Relaxed structures from a DFT study of CO adsorbed on AlN(10-10), with one NH2 on each top Al and one H on each top N

They can include metastable forms and reference structures, such as a clean host or a free molecule. Learned potentials proposed many of the starting structures, and made any amorphous part.

A slab (Al48CH36N60O), relaxed in r2SCAN+rVV10 with the first 72 atoms held:
146
Lattice="10.556 0 0 -4.6852 8.7729 0 0 0 31" pbc="T T F"
H 1.182 0.505 5
H 3.92 1.971 5
H 6.657 3.428 5
H -1.161 4.895 5
H 1.577 6.352 5
H 4.315 7.818 5
H 2.739 0.37 5.476
H 5.476 1.83 5.475
H 8.215 3.294 5.476
H 0.396 4.754 5.475
H 3.135 6.218 5.476
H 5.872 7.679 5.476
N 1.778 0.233 5.77
N 4.515 1.695 5.77
N 7.253 3.156 5.771
N -0.566 4.62 5.77
N 2.173 6.081 5.771
N 4.91 7.544 5.77
H 8.093 1.277 6.665
H 0.274 2.738 6.665
H 3.012 4.201 6.665
H 5.75 5.662 6.665
H -2.068 7.125 6.665
H 0.67 8.586 6.665
Al 1.391 0.721 7.49
Al 4.128 2.183 7.49
Al 6.866 3.645 7.49
Al -0.952 5.107 7.49
Al 1.786 6.569 7.49
Al 4.524 8.031 7.49
N 8.298 0.921 7.607
N 0.48 2.384 7.607
N 3.218 3.846 7.607
N 5.955 5.308 7.607
N -1.863 6.77 7.607
N 0.875 8.232 7.607
N 3.023 0.95 8.423
N 5.761 2.412 8.423
N -2.057 3.875 8.423
N 0.681 5.337 8.423
N 3.418 6.799 8.423
N -4.4 8.261 8.423
Al 6.633 0.752 8.457
Al 9.371 2.214 8.457
Al 1.553 3.676 8.457
Al 4.29 5.138 8.457
Al 7.028 6.6 8.457
Al -0.79 8.062 8.457
Al 0.003 0.001 10.213
N 6.924 0.212 10.232
Al 2.741 1.463 10.213
N -0.894 1.674 10.232
Al 5.479 2.925 10.213
N 1.843 3.136 10.232
Al -2.339 4.387 10.213
N 4.581 4.598 10.232
Al 0.398 5.849 10.213
N -3.237 6.06 10.232
Al 3.136 7.311 10.213
N -0.499 7.522 10.232
Al 5.278 0.001 11.131
N 1.648 0.213 11.116
Al 8.016 1.463 11.131
N 4.386 1.676 11.116
Al 0.198 2.925 11.131
N 7.124 3.138 11.116
Al 2.936 4.387 11.131
N -0.695 4.6 11.116
Al 5.673 5.849 11.131
N 2.043 6.062 11.116
Al -2.145 7.311 11.131
N 4.781 7.524 11.116
Al 1.369 0.732 12.905
N 8.295 0.944 12.92
Al 4.107 2.194 12.906
N 0.477 2.407 12.92
Al 6.845 3.656 12.906
N 3.215 3.869 12.919
Al -0.974 5.118 12.906
N 5.952 5.331 12.92
Al 1.764 6.58 12.906
N -1.866 6.793 12.92
Al 4.502 8.042 12.905
N 0.872 8.255 12.92
Al 6.65 0.732 13.823
N 3.016 0.942 13.804
Al -1.169 2.195 13.822
N 5.753 2.405 13.805
Al 1.57 3.657 13.821
N -2.065 3.868 13.806
Al 4.307 5.118 13.822
N 0.672 5.329 13.806
Al -3.511 6.58 13.822
N 3.41 6.791 13.804
Al -0.773 8.042 13.822
N -4.408 8.253 13.803
Al 10.54 0.022 15.577
N 6.93 0.219 15.612
Al 2.725 1.484 15.578
N -0.887 1.682 15.61
Al 5.463 2.944 15.581
N 1.853 3.144 15.609
Al 8.2 4.406 15.583
N 4.589 4.604 15.612
Al 0.381 5.869 15.582
N -3.228 6.068 15.613
Al 3.118 7.332 15.579
N -0.492 7.529 15.612
N 1.649 0.193 16.425
N 4.389 1.652 16.429
N 7.127 3.114 16.431
N -0.691 4.576 16.434
N 2.047 6.038 16.43
N 4.783 7.503 16.425
Al 8.037 1.451 16.546
Al 0.221 2.911 16.542
Al 2.957 4.375 16.544
Al 5.69 5.84 16.541
Al -2.126 7.304 16.541
Al 0.613 8.762 16.545
H 1.44 0.548 17.366
H 4.181 2.01 17.369
H 6.927 3.475 17.373
H -0.893 4.908 17.385
H 1.842 6.393 17.372
H 4.577 7.86 17.367
N 8.421 0.947 18.263
N 0.608 2.412 18.258
N 3.348 3.883 18.262
N 6.085 5.359 18.262
N -1.757 6.84 18.276
N 0.996 8.268 18.265
H 7.039 5.568 18.538
H 9.377 1.117 18.561
H 1.571 2.535 18.552
H 4.307 4.023 18.562
H -0.788 6.953 18.56
H 1.959 8.398 18.559
H 7.818 1.226 19.026
H 0.015 2.726 19.015
H 2.747 4.139 19.034
H 5.483 5.62 19.032
H -2.333 7.186 19.033
H 0.405 8.552 19.035
C -1.815 4.25 20.066
O -2.26 4.721 20.989

A slab (Al48CH36N60O), relaxed in r2SCAN+rVV10 with the first 72 atoms held:
146
Lattice="10.556 0 0 -4.6852 8.7729 0 0 0 31" pbc="T T F"
H 1.182 0.505 5
H 3.92 1.971 5
H 6.657 3.428 5
H -1.161 4.895 5
H 1.577 6.352 5
H 4.315 7.818 5
H 2.739 0.37 5.476
H 5.476 1.83 5.475
H 8.215 3.294 5.476
H 0.396 4.754 5.475
H 3.135 6.218 5.476
H 5.872 7.679 5.476
N 1.778 0.233 5.77
N 4.515 1.695 5.77
N 7.253 3.156 5.771
N -0.566 4.62 5.77
N 2.173 6.081 5.771
N 4.91 7.544 5.77
H 8.093 1.277 6.665
H 0.274 2.738 6.665
H 3.012 4.201 6.665
H 5.75 5.662 6.665
H -2.068 7.125 6.665
H 0.67 8.586 6.665
Al 1.391 0.721 7.49
Al 4.128 2.183 7.49
Al 6.866 3.645 7.49
Al -0.952 5.107 7.49
Al 1.786 6.569 7.49
Al 4.524 8.031 7.49
N 8.298 0.921 7.607
N 0.48 2.384 7.607
N 3.218 3.846 7.607
N 5.955 5.308 7.607
N -1.863 6.77 7.607
N 0.875 8.232 7.607
N 3.023 0.95 8.423
N 5.761 2.412 8.423
N -2.057 3.875 8.423
N 0.681 5.337 8.423
N 3.418 6.799 8.423
N -4.4 8.261 8.423
Al 6.633 0.752 8.457
Al 9.371 2.214 8.457
Al 1.553 3.676 8.457
Al 4.29 5.138 8.457
Al 7.028 6.6 8.457
Al -0.79 8.062 8.457
Al 0.003 0.001 10.213
N 6.924 0.212 10.232
Al 2.741 1.463 10.213
N -0.894 1.674 10.232
Al 5.479 2.925 10.213
N 1.843 3.136 10.232
Al -2.339 4.387 10.213
N 4.581 4.598 10.232
Al 0.398 5.849 10.213
N -3.237 6.06 10.232
Al 3.136 7.311 10.213
N -0.499 7.522 10.232
Al 5.278 0.001 11.131
N 1.648 0.213 11.116
Al 8.016 1.463 11.131
N 4.386 1.676 11.116
Al 0.198 2.925 11.131
N 7.124 3.138 11.116
Al 2.936 4.387 11.131
N -0.695 4.6 11.116
Al 5.673 5.849 11.131
N 2.043 6.062 11.116
Al -2.145 7.311 11.131
N 4.781 7.524 11.116
Al 1.369 0.732 12.906
N 8.295 0.944 12.92
Al 4.107 2.194 12.906
N 0.477 2.406 12.92
Al 6.845 3.656 12.905
N 3.215 3.869 12.92
Al -0.973 5.118 12.905
N 5.952 5.331 12.92
Al 1.764 6.58 12.905
N -1.866 6.793 12.92
Al 4.502 8.043 12.906
N 0.872 8.255 12.92
Al 6.65 0.732 13.822
N 3.015 0.943 13.805
Al -1.168 2.194 13.822
N 5.752 2.405 13.804
Al 1.57 3.656 13.822
N -2.065 3.867 13.804
Al 4.307 5.118 13.822
N 0.673 5.329 13.804
Al -3.511 6.581 13.822
N 3.41 6.791 13.805
Al -0.773 8.043 13.822
N -4.408 8.254 13.805
Al 10.542 0.02 15.581
N 6.932 0.218 15.611
Al 2.724 1.482 15.58
N -0.886 1.681 15.612
Al 5.461 2.946 15.579
N 1.851 3.143 15.612
Al 8.199 4.408 15.578
N 4.588 4.606 15.612
Al 0.381 5.87 15.579
N -3.229 6.068 15.612
Al 3.119 7.331 15.58
N -0.491 7.53 15.612
N 1.651 0.19 16.432
N 4.389 1.653 16.429
N 7.126 3.116 16.426
N -0.692 4.577 16.427
N 2.046 6.039 16.428
N 4.784 7.501 16.43
Al 8.034 1.453 16.541
Al 0.218 2.916 16.543
Al 2.956 4.376 16.545
Al 5.694 5.838 16.545
Al -2.123 7.299 16.546
Al 0.614 8.763 16.545
H 1.448 0.54 17.376
H 4.184 2.009 17.371
H 6.919 3.47 17.369
H -0.9 4.938 17.367
H 1.839 6.396 17.37
H 4.579 7.861 17.372
N 8.426 0.968 18.261
N 0.598 2.435 18.27
N 3.34 3.885 18.265
N 6.078 5.343 18.264
N -1.726 6.803 18.259
N 1.005 8.275 18.264
H 9.383 1.164 18.541
H 1.564 2.563 18.555
H 4.302 4.024 18.56
H 7.039 5.482 18.56
H -0.764 6.941 18.551
H 1.965 8.412 18.561
H 7.83 1.241 19.031
H 0.017 2.747 19.037
H 2.745 4.162 19.034
H 5.485 5.629 19.032
H -2.32 7.051 19.038
H 0.407 8.541 19.035
O -4.089 8.169 20.376
C 0.099 0.363 20.68

A slab (Al48CH36N60O), relaxed in r2SCAN+rVV10 with the first 72 atoms held:
146
Lattice="10.556 0 0 -4.6852 8.7729 0 0 0 31" pbc="T T F"
H 1.182 0.505 5
H 3.92 1.971 5
H 6.657 3.428 5
H -1.161 4.895 5
H 1.577 6.352 5
H 4.315 7.818 5
H 2.739 0.37 5.476
H 5.476 1.83 5.475
H 8.215 3.294 5.476
H 0.396 4.754 5.475
H 3.135 6.218 5.476
H 5.872 7.679 5.476
N 1.778 0.233 5.77
N 4.515 1.695 5.77
N 7.253 3.156 5.771
N -0.566 4.62 5.77
N 2.173 6.081 5.771
N 4.91 7.544 5.77
H 8.093 1.277 6.665
H 0.274 2.738 6.665
H 3.012 4.201 6.665
H 5.75 5.662 6.665
H -2.068 7.125 6.665
H 0.67 8.586 6.665
Al 1.391 0.721 7.49
Al 4.128 2.183 7.49
Al 6.866 3.645 7.49
Al -0.952 5.107 7.49
Al 1.786 6.569 7.49
Al 4.524 8.031 7.49
N 8.298 0.921 7.607
N 0.48 2.384 7.607
N 3.218 3.846 7.607
N 5.955 5.308 7.607
N -1.863 6.77 7.607
N 0.875 8.232 7.607
N 3.023 0.95 8.423
N 5.761 2.412 8.423
N -2.057 3.875 8.423
N 0.681 5.337 8.423
N 3.418 6.799 8.423
N -4.4 8.261 8.423
Al 6.633 0.752 8.457
Al 9.371 2.214 8.457
Al 1.553 3.676 8.457
Al 4.29 5.138 8.457
Al 7.028 6.6 8.457
Al -0.79 8.062 8.457
Al 0.003 0.001 10.213
N 6.924 0.212 10.232
Al 2.741 1.463 10.213
N -0.894 1.674 10.232
Al 5.479 2.925 10.213
N 1.843 3.136 10.232
Al -2.339 4.387 10.213
N 4.581 4.598 10.232
Al 0.398 5.849 10.213
N -3.237 6.06 10.232
Al 3.136 7.311 10.213
N -0.499 7.522 10.232
Al 5.278 0.001 11.131
N 1.648 0.213 11.116
Al 8.016 1.463 11.131
N 4.386 1.676 11.116
Al 0.198 2.925 11.131
N 7.124 3.138 11.116
Al 2.936 4.387 11.131
N -0.695 4.6 11.116
Al 5.673 5.849 11.131
N 2.043 6.062 11.116
Al -2.145 7.311 11.131
N 4.781 7.524 11.116
Al 1.369 0.731 12.905
N 8.295 0.944 12.92
Al 4.107 2.194 12.905
N 0.477 2.406 12.92
Al 6.845 3.656 12.906
N 3.215 3.869 12.92
Al -0.973 5.118 12.906
N 5.952 5.331 12.919
Al 1.764 6.58 12.906
N -1.866 6.793 12.92
Al 4.502 8.042 12.906
N 0.872 8.255 12.92
Al 6.65 0.731 13.822
N 3.015 0.942 13.803
Al -1.169 2.194 13.823
N 5.753 2.404 13.804
Al 1.569 3.657 13.822
N -2.065 3.867 13.805
Al 4.307 5.119 13.821
N 0.673 5.33 13.806
Al -3.511 6.58 13.822
N 3.409 6.791 13.806
Al -0.773 8.042 13.822
N -4.409 8.253 13.804
Al 10.541 0.021 15.579
N 6.931 0.218 15.612
Al 2.722 1.484 15.577
N -0.888 1.681 15.612
Al 5.462 2.946 15.578
N 1.85 3.144 15.61
Al 8.201 4.406 15.581
N 4.591 4.606 15.609
Al 0.382 5.869 15.583
N -3.229 6.067 15.611
Al 3.119 7.331 15.582
N -0.491 7.53 15.613
N 1.65 0.192 16.425
N 4.387 1.655 16.425
N 7.127 3.114 16.429
N -0.691 4.576 16.431
N 2.047 6.038 16.434
N 4.785 7.501 16.43
Al 8.036 1.451 16.546
Al 0.218 2.913 16.546
Al 2.959 4.373 16.542
Al 5.695 5.838 16.544
Al -2.128 7.303 16.541
Al 0.612 8.767 16.541
H 1.444 0.549 17.367
H 4.178 2.01 17.367
H 6.918 3.473 17.369
H -0.892 4.937 17.373
H 1.845 6.37 17.385
H 4.58 7.855 17.372
N 8.418 0.957 18.265
N 0.603 2.409 18.263
N 3.345 3.876 18.259
N 6.087 5.345 18.262
N -1.732 6.82 18.261
N 0.979 8.302 18.276
H -0.778 7.029 18.537
H 9.381 1.087 18.559
H 1.559 2.579 18.561
H 4.308 3.998 18.553
H 7.046 5.485 18.562
H 1.948 8.415 18.562
H 7.826 1.24 19.035
H -0.001 2.687 19.026
H 2.752 4.192 19.015
H 5.485 5.601 19.034
H -2.333 7.082 19.032
H 0.402 8.649 19.032
C 0.917 5.709 20.072
O 0.455 6.177 20.987

A slab (Al48CH36N60O), relaxed in r2SCAN+rVV10 with the first 72 atoms held:
146
Lattice="10.556 0 0 -4.6852 8.7729 0 0 0 31" pbc="T T F"
H 1.182 0.505 5
H 3.92 1.971 5
H 6.657 3.428 5
H -1.161 4.895 5
H 1.577 6.352 5
H 4.315 7.818 5
H 2.739 0.37 5.476
H 5.476 1.83 5.475
H 8.215 3.294 5.476
H 0.396 4.754 5.475
H 3.135 6.218 5.476
H 5.872 7.679 5.476
N 1.778 0.233 5.77
N 4.515 1.695 5.77
N 7.253 3.156 5.771
N -0.566 4.62 5.77
N 2.173 6.081 5.771
N 4.91 7.544 5.77
H 8.093 1.277 6.665
H 0.274 2.738 6.665
H 3.012 4.201 6.665
H 5.75 5.662 6.665
H -2.068 7.125 6.665
H 0.67 8.586 6.665
Al 1.391 0.721 7.49
Al 4.128 2.183 7.49
Al 6.866 3.645 7.49
Al -0.952 5.107 7.49
Al 1.786 6.569 7.49
Al 4.524 8.031 7.49
N 8.298 0.921 7.607
N 0.48 2.384 7.607
N 3.218 3.846 7.607
N 5.955 5.308 7.607
N -1.863 6.77 7.607
N 0.875 8.232 7.607
N 3.023 0.95 8.423
N 5.761 2.412 8.423
N -2.057 3.875 8.423
N 0.681 5.337 8.423
N 3.418 6.799 8.423
N -4.4 8.261 8.423
Al 6.633 0.752 8.457
Al 9.371 2.214 8.457
Al 1.553 3.676 8.457
Al 4.29 5.138 8.457
Al 7.028 6.6 8.457
Al -0.79 8.062 8.457
Al 0.003 0.001 10.213
N 6.924 0.212 10.232
Al 2.741 1.463 10.213
N -0.894 1.674 10.232
Al 5.479 2.925 10.213
N 1.843 3.136 10.232
Al -2.339 4.387 10.213
N 4.581 4.598 10.232
Al 0.398 5.849 10.213
N -3.237 6.06 10.232
Al 3.136 7.311 10.213
N -0.499 7.522 10.232
Al 5.278 0.001 11.131
N 1.648 0.213 11.116
Al 8.016 1.463 11.131
N 4.386 1.676 11.116
Al 0.198 2.925 11.131
N 7.124 3.138 11.116
Al 2.936 4.387 11.131
N -0.695 4.6 11.116
Al 5.673 5.849 11.131
N 2.043 6.062 11.116
Al -2.145 7.311 11.131
N 4.781 7.524 11.116
Al 1.37 0.733 12.906
N 8.294 0.945 12.921
Al 4.109 2.195 12.905
N 0.476 2.406 12.92
Al 6.847 3.654 12.908
N 3.212 3.868 12.919
Al -0.973 5.119 12.906
N 5.951 5.327 12.917
Al 1.766 6.579 12.907
N -1.868 6.793 12.92
Al 4.502 8.044 12.905
N 0.872 8.253 12.92
Al 6.648 0.729 13.825
N 3.018 0.944 13.803
Al -1.169 2.193 13.825
N 5.754 2.404 13.805
Al 1.568 3.655 13.824
N -2.061 3.869 13.809
Al 4.305 5.116 13.821
N 0.67 5.329 13.807
Al 7.039 6.579 13.813
N 3.414 6.792 13.802
Al -0.773 8.043 13.819
N -4.407 8.256 13.808
Al 10.533 0.027 15.583
N 6.927 0.211 15.61
Al 2.736 1.491 15.578
N -0.895 1.683 15.617
Al 5.458 2.938 15.584
N 1.846 3.138 15.613
Al 8.202 4.401 15.585
N 4.581 4.596 15.606
Al 0.392 5.872 15.583
N 7.315 6.055 15.602
Al 3.128 7.331 15.58
N -0.503 7.523 15.612
N 1.648 0.208 16.404
N 4.395 1.643 16.438
N 7.128 3.113 16.421
N 2.06 6.039 16.413
N 4.798 7.5 16.436
Al 2.947 4.372 16.548
N -0.685 4.587 16.452
Al 5.679 5.822 16.538
Al -2.155 7.303 16.489
Al 8.021 1.441 16.551
Al 0.216 2.901 16.554
Al 0.614 8.746 16.561
H 1.819 6.405 17.347
H 1.601 0.437 17.401
H 4.219 2.008 17.384
H 6.964 3.471 17.37
H -0.819 4.905 17.416
H 4.57 7.88 17.368
N 0.981 8.15 18.235
N 8.354 0.918 18.268
N 0.385 2.544 18.331
N 3.236 3.84 18.274
N 5.971 5.234 18.252
C -1.997 7.193 18.512
H 9.181 1.382 18.638
H 2.473 3.278 18.637
H 5.33 4.505 18.555
H 1.915 8.229 18.612
H 0.856 1.779 18.793
H 7.621 1.018 18.959
H 0.208 3.261 19.021
H 3.421 4.549 18.972
H -2.464 5.284 18.971
H 6.02 5.91 19.004
H 0.307 8.225 18.984
O -1.887 8.31 19.048
N -1.885 6.062 19.276
H -1.857 6.209 20.28
